Calculated properties

compound & space group & case & theory & remark & result \\
\hline
PdRuYSi$_{2}$ & I$\bar{4}$m2, no. 119 & Ga substituting for Si ($\mathrm{Ga_{Si}}$), 1 of 10 replaced & HSE06 & - & energy of substitution 0.64 eV \\
Al$_{5}$Ni$_{3}$Pt$_{2}$ & P4/mmm, no. 123 & (110) face, 8.3 Å thick layer & HISS & - & electron work function 5.00 eV \\
Ti$_{2}$Se & C2/m, no. 12 & (001) face, 9.1 Å thick layer & r2SCAN & - & γ$_{surf}$ 0.67 J/m2 \\
Al$_{4}$Pt$_{2}$RhRu & P4mm, no. 99 & - & r2SCAN & - & E$_{f}$ -1.01 eV/atom \\
Cu$_{6}$Ag & Immm, no. 71 & (110) face, 8.4 Å thick layer & r2SCAN & - & γ$_{surf}$ 1.38 J/m2 \\
YbPdPb & P-62m & (10-10) surface, 13.5 Å film & PBEsol & doubtful & N(E) within ~0.2 eV of E$_{F}$ 3.172 states/eV per atom \\
SnPb$_{2}$S$_{2}$Se & Pm, no. 6 & As substituting for S ($\mathrm{As_{S}}$) (site 4 of 4), 1 of 8 replaced & r2SCAN & - & length of lattice vector a 5.968 Å; b-axis length 6.007 Å; lattice constant c 9.513 Å; average of the 6 shortest interatomic distances from the doping site 2.972 Å; ΔV/V (per-atom volumes) -1.411 % \\
Al$_{3}$Ga$_{3}$Sb$_{2}$PAs$_{3}$ & Cm, no. 8 & (010) face, 18.4 Å thick layer & HSE06 & - & conduction band minimum below the vacuum level 3.98 eV \\
Cu$_{3}$Sc$_{3}$SeS$_{5}$ & P31m, no. 157 & - & LDA & - & CBM effective mass 0.77 m_e \\
Mo$_{2}$W$_{2}$V$_{7}$ & C2/m, no. 12 & (100) face, 10.8 Å thick layer & r2SCAN & - & γ$_{surf}$ 3.23 J/m2 \\
Ga$_{2}$Se$_{5}$ & I4/m, no. 87 & - & PBEsol & - & CBM effective mass 0.19 m_e \\
Mn$_{2}$PbO$_{6}$ & P$\bar{3}$1m, no. 162 & (11$\bar{2}$0) face, 4.9 Å thick layer & PBEsol & not the ground state & ionisation energy 5.99 eV \\
ScY$_{12}$La$_{3}$ & P4/mmm, no. 123 & neutral Y vacancy defect ($\mathrm{v_{Y}}$) (site 1 of 5), 32 atoms per supercell & r2SCAN & - & mean outward relaxation of the nearest neighbours around the defect 0.040 Å; greatest distance moved by any host atom 0.089 Å \\
BaCo2B2 & I4/mmm & (101) surface, 13.7 Å film & PBEsol & - & γ$_{surf}$ 1.82 J/m2 \\
Y$_{2}$SrF$_{8}$ & C2/m, no. 12 & - & LDA & - & theoretical energy gap 6.90 eV \\
PdIrSi$_{2}$ & Pmc2$_{1}$, no. 26 & (010) face, 12.1 Å thick layer & optB88-vdW & doubtful: it includes the strain energy of another functional's geometry & γ$_{surf}$ 1.98 J/m2 \\